First-principles data

| Compound | Case | Theory | Remark | Result |
|---|---|---|---|---|
| anatase cell of 16 TiO2 units with 1 Bi and 1 Ta occupying Ti positions | lowest-energy config. found, stress = 0, SG P1, ideal anatase axes, a ≤ b, single domain, const. strain, T = 0 K | r²SCAN+rVV10 with PBEsol's Born charges and ε∞ | this method missed its lab check; the cell is polar, so this may be a frozen ferroelectric's response | mean zero-frequency dielectric permittivity ε(0) 42.7; zero-frequency relative permittivity along a 44.4; static dielectric constant along b 57.4; zero-frequency relative permittivity for E ∥ c 26.3 |
| Y/Cl co-substituted polar orthorhombic ZrO2, Y at 6.25% of the cation sublattice and Cl at 3.12% of the anion sublattice | stress-free, Zr30Y2O62Cl2 SQS supercell, one configuration | DFT-LDA | - | mean static relative permittivity at constant strain 25.1; static k value along the long a-axis at fixed strain 21.8; static dielectric constant along b at fixed strain 26.8; clamped static relative permittivity along the polar axis c 26.6 |
| rock-salt-structured CaO with Ca-site Sr substitution (1 in 16 f.u.) | stress-free, space group Im-3m, pseudocubic axes a ≤ b ≤ c, single domain at 0 K and fixed strain | GGA-PBEsol | the same calculation in r2SCAN+rVV10 missed its lab check | mean zero-frequency dielectric permittivity ε(0) 16.4; zero-frequency relative permittivity along a 16.4; static dielectric constant along b 16.4; zero-frequency relative permittivity for E ∥ c 16.4 |
| tetragonal (P42/nmc) Hf0.25Zr0.75O2 with Mg on 6.25% of the cation sites and compensating vacancies on 3.12% of the O sites | stress-free, one quasi-random Zr23Hf7Mg2O62 cell | r²SCAN | the same calculation in r2SCAN+rVV10 missed its lab check; the tetragonal cell is distorted, and is tetragonal only on average | mean static relative permittivity at constant strain 31.9; ε_min^S (static, smallest principal value) 20.9; intermediate principal value of the clamped static dielectric tensor 34.2; greatest principal value of the static relative permittivity tensor at zero strain change 40.7 |
| polar orthorhombic (Pca21) Hf0.5Zr0.5O2 with Sc on 3.12% of the cation sites and F on 1.56% of the anion sites | stress-free, one quasi-random Zr16Hf15ScO63F cell | DFT-LDA | - | mean static relative permittivity at constant strain 22.5; static k value along the long a-axis at fixed strain 19.9; static dielectric constant along b at fixed strain 24.5; clamped static relative permittivity along the polar axis c 23.1 |
| Sr/Mo co-substituted HfO2 (monoclinic, P21/c) with cation fractions of 3.12% and 3.12%, respectively | stress-free, Hf30SrMoO64 SQS supercell, one configuration | r²SCAN | - | mean static relative permittivity at constant strain 18.8; ε_min^S (static, smallest principal value) 15.2; intermediate principal value of the clamped static dielectric tensor 19.7; greatest principal value of the static relative permittivity tensor at zero strain change 21.5 |
| MgO (rock salt) with 2 of Mg substituted by Hf plus 2 Mg-site vacancies in 16 formula units | most stable ordering found, relaxed to zero stress, space group C2/m, pc axes ordered a ≤ b ≤ c, single domain at 0 K, clamped lattice | r²SCAN+rVV10 with PBEsol's Born charges and ε∞ | this method missed its lab check; r2SCAN+rVV10 misses the rise in permittivity seen in real (Be,Mg)O films | mean zero-frequency dielectric permittivity ε(0) 12.2; zero-frequency relative permittivity along a 10.2; static dielectric constant along b 13.2; zero-frequency relative permittivity for E ∥ c 13.2 |
| BaTiO3 (perovskite, 8 f.u. cell, 4 Na in place of Ba, 4 Ta in place of Ti) | one SQS, stress-free, space group Cc, pseudocubic axes a ≤ b ≤ c, single domain at 0 K and fixed strain | DFT-LDA | the same calculation in r2SCAN+rVV10 missed its lab check; a very soft mode makes the permittivity uncertain along one axis; the cell is polar, so this may be a frozen ferroelectric's response | mean zero-frequency dielectric permittivity ε(0) 105; zero-frequency relative permittivity along a 123; static dielectric constant along b 96.0; zero-frequency relative permittivity for E ∥ c 96.0 |